Calculated properties

aluminum nitride, substitutional Sb on the N site, charge +3, spin 3/2, about C3v symmetry, nucleus: N with 4 Al at 1.83 to 1.92 Å, 3.17 Å from the atom with the most spin, mean of 6 alike | DD-PBE0 on HSE06 geometries (remark: the ground state is unsure) | a_iso(¹⁴N) 3.34 MHz | ¹⁴N dipolar HFCC A_dip (A∥ = A_iso + 2A_dip) 1.54 MHz | Voronoi spin population of the atom 0.084 electrons